Simulation summary

Q: What does r²SCAN give for AlCr$_4$Si (space group P4/mmm)?
A: The unscreened free-carrier plasma energy ħω_p is 2.20 eV, the lowest unscreened intraband plasma energy over electric-field directions is 1.67 eV, the lowest plasmon energy is 20.11 eV, the α$_s$ (opaque sample) is 48 %, the daylight transmission at 10 nm thickness is 17 % and the energy width ΔE of the hyperbolic window is 0.00 eV.

Task: estimate the r²SCAN result for AlLa$_4$Pt (space group P2$_1$/m).
Answer: unscreened free-carrier plasma energy ħω_p 2.55 eV, lowest unscreened intraband plasma energy over electric-field directions 2.38 eV, lowest plasmon energy 11.40 eV, quasi-static Q$_{LSPR}$ (−ε$_1$/ε$_2$) at 633 nm 0.41, α$_s$ (opaque sample) 36 % and daylight transmission at 10 nm thickness 23 %

Task: estimate the r²SCAN result for FePtV$_2$ (space group P4/mmm).
Answer: unscreened free-carrier plasma energy ħω_p 5.21 eV, lowest unscreened intraband plasma energy over electric-field directions 4.57 eV, lowest plasmon energy 12.31 eV, quasi-static Q$_{LSPR}$ (−ε$_1$/ε$_2$) at 633 nm 0.01, α$_s$ (opaque sample) 36 % and daylight transmission at 10 nm thickness 19 %

Q: What does r²SCAN give for Al$_3$Cu$_4$GaY$_2$ (space group P$\bar{4}$m2)?
A: The unscreened free-carrier plasma energy ħω_p is 5.71 eV, the lowest unscreened intraband plasma energy over electric-field directions is 5.06 eV, the lowest plasmon energy is 14.16 eV, the quasi-static Q$_{LSPR}$ (−ε$_1$/ε$_2$) at 633 nm is 1.2, the α$_s$ (opaque sample) is 34 % and the daylight transmission at 10 nm thickness is 51 %.

Task: estimate the r²SCAN result for In$_2$Mg (space group C2/m).
Answer: unscreened free-carrier plasma energy ħω_p 8.37 eV, lowest unscreened intraband plasma energy over electric-field directions 7.50 eV, lowest plasmon energy 11.25 eV, quasi-static Q$_{LSPR}$ (−ε$_1$/ε$_2$) at 633 nm 2.7, α$_s$ (opaque sample) 10 % and daylight transmission at 10 nm thickness 16 %

Task: estimate the r²SCAN result for La$_4$N$_5$Ti (space group I4).
Answer: unscreened free-carrier plasma energy ħω_p 2.64 eV, lowest unscreened intraband plasma energy over electric-field directions 2.42 eV, lowest plasmon energy 1.15 eV, width of the transparent window on the high-energy side of the plasmon 0.64 eV, α$_s$ (opaque sample) 71 % and daylight transmission at 10 nm thickness 66 %

Task: estimate the r²SCAN result for BaGa2Sn4 (space group Cmmm).
Answer: unscreened free-carrier plasma energy ħω_p 6.07 eV, lowest unscreened intraband plasma energy over electric-field directions 3.74 eV, lowest plasmon energy 11.97 eV, quasi-static Q$_{LSPR}$ (−ε$_1$/ε$_2$) at 633 nm 0.68, α$_s$ (opaque sample) 26 % and daylight transmission at 10 nm thickness 21 %

Task: estimate the r²SCAN result for Au$_2$Ba$_3$Sn$_2$ (space group C2/m).
Answer: unscreened free-carrier plasma energy ħω_p 2.52 eV, lowest unscreened intraband plasma energy over electric-field directions 1.29 eV, lowest plasmon energy 9.91 eV, α$_s$ (opaque sample) 56 %, daylight transmission at 10 nm thickness 36 % and energy width ΔE of the hyperbolic window 0.10 eV

Q: What does r²SCAN give for Al$_{12}$Ni$_7$Y$_2$ (space group P$\bar{6}$)?
A: The unscreened free-carrier plasma energy ħω_p is 3.31 eV, the lowest unscreened intraband plasma energy over electric-field directions is 2.08 eV, the lowest plasmon energy is 16.39 eV, the α$_s$ (opaque sample) is 42 %, the daylight transmission at 10 nm thickness is 25 % and the energy width ΔE of the hyperbolic window is 0.00 eV.

Q: What does r²SCAN give for Ga$_5$Ir$_2$ (space group C2/c)?
A: The unscreened free-carrier plasma energy ħω_p is 2.95 eV, the lowest unscreened intraband plasma energy over electric-field directions is 2.05 eV, the lowest plasmon energy is 17.01 eV, the α$_s$ (opaque sample) is 49 %, the daylight transmission at 10 nm thickness is 22 % and the energy width ΔE of the hyperbolic window is 0.06 eV.

Q: What does r²SCAN give for Ba2CuGa4Ge3 (space group P-4m2)?
A: The unscreened free-carrier plasma energy ħω_p is 3.49 eV, the lowest unscreened intraband plasma energy over electric-field directions is 1.36 eV, the lowest plasmon energy is 12.39 eV, the quasi-static Q$_{LSPR}$ (−ε$_1$/ε$_2$) at 633 nm is 0.09, the α$_s$ (opaque sample) is 40 % and the daylight transmission at 10 nm thickness is 21 %.

Task: estimate the r²SCAN result for Cu$_3$DyGa$_2$ (space group P6/mmm).
Answer: unscreened free-carrier plasma energy ħω_p 5.30 eV, lowest unscreened intraband plasma energy over electric-field directions 5.00 eV, lowest plasmon energy 14.81 eV, quasi-static Q$_{LSPR}$ (−ε$_1$/ε$_2$) at 633 nm 0.31, α$_s$ (opaque sample) 38 % and daylight transmission at 10 nm thickness 33 %

Task: estimate the r²SCAN result for Mg2Rh5B2Sb (space group P4/mbm).
Answer: unscreened free-carrier plasma energy ħω_p 2.22 eV, lowest unscreened intraband plasma energy over electric-field directions 2.16 eV, lowest plasmon energy 20.53 eV, α$_s$ (opaque sample) 47 %, daylight transmission at 10 nm thickness 25 % and energy width ΔE of the hyperbolic window 0.00 eV

Task: estimate the r²SCAN result for As$_2$GeNi$_5$ (space group Immm).
Answer: unscreened free-carrier plasma energy ħω_p 4.00 eV, lowest unscreened intraband plasma energy over electric-field directions 3.40 eV, lowest plasmon energy 19.23 eV, quasi-static Q$_{LSPR}$ (−ε$_1$/ε$_2$) at 633 nm 0.36, α$_s$ (opaque sample) 38 % and daylight transmission at 10 nm thickness 30 %

Q: What does r²SCAN give for GaMgRh (space group P$\bar{6}$m2)?
A: The unscreened free-carrier plasma energy ħω_p is 6.41 eV, the lowest unscreened intraband plasma energy over electric-field directions is 3.81 eV, the lowest plasmon energy is 14.72 eV, the quasi-static Q$_{LSPR}$ (−ε$_1$/ε$_2$) at 633 nm is 0.03, the α$_s$ (opaque sample) is 39 % and the daylight transmission at 10 nm thickness is 24 %.

Task: estimate the r²SCAN result for Ag$_3$F$_8$Hf (space group Pm$\bar{3}$m).
Answer: unscreened free-carrier plasma energy ħω_p 0.88 eV, lowest plasmon energy 0.80 eV, width of the transparent window on the high-energy side of the plasmon 2.09 eV, α$_s$ (opaque sample) 91 %, daylight transmission at 10 nm thickness 97 % and average interband ε₂ between 800 and 2500 nm 0.42

Task: estimate the r²SCAN result for Hf$_8$Pd$_3$Zn (space group P4/mmm).
Answer: unscreened free-carrier plasma energy ħω_p 3.72 eV, lowest unscreened intraband plasma energy over electric-field directions 3.09 eV, lowest plasmon energy 13.36 eV, quasi-static Q$_{LSPR}$ (−ε$_1$/ε$_2$) at 633 nm 0.03, α$_s$ (opaque sample) 43 % and daylight transmission at 10 nm thickness 21 %

Task: estimate the r²SCAN result for BaPd4P2 (space group Cmmm).
Answer: unscreened free-carrier plasma energy ħω_p 4.01 eV, lowest unscreened intraband plasma energy over electric-field directions 3.55 eV, lowest plasmon energy 20.40 eV, α$_s$ (opaque sample) 45 %, daylight transmission at 10 nm thickness 36 % and energy width ΔE of the hyperbolic window 0.00 eV

Q: What does r²SCAN give for Mo$_7$Ti (space group P4/mmm)?
A: The unscreened free-carrier plasma energy ħω_p is 6.71 eV, the lowest unscreened intraband plasma energy over electric-field directions is 6.66 eV, the lowest plasmon energy is 11.17 eV, the quasi-static Q$_{LSPR}$ (−ε$_1$/ε$_2$) at 633 nm is 0.14, the α$_s$ (opaque sample) is 33 % and the daylight transmission at 10 nm thickness is 15 %.

Task: estimate the r²SCAN result for UNpNiOs (space group F-43m).
Answer: unscreened free-carrier plasma energy ħω_p 1.52 eV, lowest plasmon energy 15.34 eV, α$_s$ (opaque sample) 36 %, daylight transmission at 10 nm thickness 9 % and average interband ε₂ between 800 and 2500 nm 50

Task: estimate the r2SCAN+rVV10 result for NbSe$_6$Ti$_2$ (space group C2/m).
Answer: unscreened free-carrier plasma energy ħω_p 2.95 eV, lowest unscreened intraband plasma energy over electric-field directions 0.98 eV, lowest plasmon energy 19.80 eV, α$_s$ (opaque sample) 59 %, daylight transmission at 10 nm thickness 64 % and energy width ΔE of the hyperbolic window 0.12 eV

Task: estimate the r²SCAN result for Ga$_5$La$_2$Ni$_4$ (space group Fmmm).
Answer: unscreened free-carrier plasma energy ħω_p 3.53 eV, lowest unscreened intraband plasma energy over electric-field directions 2.80 eV, lowest plasmon energy 13.95 eV, α$_s$ (opaque sample) 44 %, daylight transmission at 10 nm thickness 27 % and energy width ΔE of the hyperbolic window 0.00 eV

Q: What does r²SCAN give for AuY$_6$Zn$_2$ (space group Immm)?
A: The unscreened free-carrier plasma energy ħω_p is 1.61 eV, the lowest unscreened intraband plasma energy over electric-field directions is 1.49 eV, the lowest plasmon energy is 12.33 eV, the quasi-static Q$_{LSPR}$ (−ε$_1$/ε$_2$) at 633 nm is 0.38, the α$_s$ (opaque sample) is 41 % and the daylight transmission at 10 nm thickness is 31 %.

Task: estimate the r²SCAN result for PdPt$_4$Zr (space group C2/m).
Answer: unscreened free-carrier plasma energy ħω_p 4.74 eV, lowest unscreened intraband plasma energy over electric-field directions 4.21 eV, quasi-static Q$_{LSPR}$ (−ε$_1$/ε$_2$) at 633 nm 0.27, α$_s$ (opaque sample) 35 %, daylight transmission at 10 nm thickness 23 % and energy width ΔE of the hyperbolic window 0.00 eV

Task: estimate the r²SCAN result for alpha-Pa.
Answer: unscreened free-carrier plasma energy ħω_p 8.71 eV, lowest unscreened intraband plasma energy over electric-field directions 8.38 eV, lowest plasmon energy 14.44 eV, quasi-static Q$_{LSPR}$ (−ε$_1$/ε$_2$) at 633 nm 0.83, α$_s$ (opaque sample) 23 % and daylight transmission at 10 nm thickness 13 %

Q: What does r²SCAN give for Fe6ZnInN2 (space group R-3m)?
A: The unscreened free-carrier plasma energy ħω_p is 2.27 eV, the lowest unscreened intraband plasma energy over electric-field directions is 1.86 eV, the lowest plasmon energy is 14.96 eV, the α$_s$ (opaque sample) is 51 %, the daylight transmission at 10 nm thickness is 29 % and the energy width ΔE of the hyperbolic window is 0.00 eV.

Task: estimate the r²SCAN result for AgF$_5$Pd (space group Immm).
Answer: unscreened free-carrier plasma energy ħω_p 2.91 eV, lowest unscreened intraband plasma energy over electric-field directions 1.03 eV, lowest plasmon energy 2.87 eV, width of the transparent window on the high-energy side of the plasmon 0.70 eV, α$_s$ (opaque sample) 62 % and daylight transmission at 10 nm thickness 61 %

Task: estimate the r²SCAN result for GaPZr$_3$ (space group Cmcm).
Answer: unscreened free-carrier plasma energy ħω_p 2.90 eV, lowest unscreened intraband plasma energy over electric-field directions 2.02 eV, lowest plasmon energy 17.26 eV, α$_s$ (opaque sample) 47 %, daylight transmission at 10 nm thickness 30 % and energy width ΔE of the hyperbolic window 0.00 eV

Task: estimate the r²SCAN result for Pd5AuSe8 (space group F-43m).
Answer: unscreened free-carrier plasma energy ħω_p 2.74 eV, lowest plasmon energy 18.31 eV, quasi-static Q$_{LSPR}$ (−ε$_1$/ε$_2$) at 633 nm 0.07, α$_s$ (opaque sample) 44 %, daylight transmission at 10 nm thickness 26 % and average interband ε₂ between 800 and 2500 nm 31

Q: What does r²SCAN give for Co$_2$HfZr (space group P4/mmm)?
A: The unscreened free-carrier plasma energy ħω_p is 4.74 eV, the lowest unscreened intraband plasma energy over electric-field directions is 4.65 eV, the lowest plasmon energy is 15.56 eV, the α$_s$ (opaque sample) is 50 %, the daylight transmission at 10 nm thickness is 27 % and the energy width ΔE of the hyperbolic window is 0.00 eV.

Task: estimate the r²SCAN result for Ru$_4$Ta$_3$Zn (space group P4/mmm).
Answer: unscreened free-carrier plasma energy ħω_p 3.43 eV, lowest unscreened intraband plasma energy over electric-field directions 3.33 eV, lowest plasmon energy 16.47 eV, α$_s$ (opaque sample) 45 %, daylight transmission at 10 nm thickness 15 % and energy width ΔE of the hyperbolic window 0.00 eV

Q: What does r2SCAN+rVV10 give for Bi$_4$Ca (space group C2/c)?
A: The unscreened free-carrier plasma energy ħω_p is 3.44 eV, the lowest unscreened intraband plasma energy over electric-field directions is 3.21 eV, the lowest plasmon energy is 13.78 eV, the quasi-static Q$_{LSPR}$ (−ε$_1$/ε$_2$) at 633 nm is 0.20, the α$_s$ (opaque sample) is 36 % and the daylight transmission at 10 nm thickness is 15 %.